bare Ru(0001), reaction Ru(dmbd)(CO)3 → Ru(dmbd)(CO)2* + CO* (Ru(dmbd)(CO)3 = tricarbonyl(2,3-dimethylbutadiene)ruthenium) at a full inhibitor layer of aniline (bound by aniline → C6H6N* + ½ H2; 1.9 per nm²), 1.57 nm² cell
functional: r²SCAN+rVV10
Bader charge of the reacting C atom at the transition state: 0.43 e

bare (110) face of tungsten, reaction C5H14NSi* + H2O → SiMe3(NMe2) + OH* at a full inhibitor layer of (dimethylamino)trimethylsilane (bound by SiMe3(NMe2) → SiC5H14N* + ½ H2; 2.0 per nm²), 1.48 nm² supercell
functional: r²SCAN+rVV10
Bader charge of the reacting C atom at the transition state: -1.25 e
Bader charge of the reacting N atom at the transition state: -1.43 e
Bader charge of the reacting O atom at the transition state: -1.21 e
Bader charge of the reacting H atom at the transition state: 0.48 e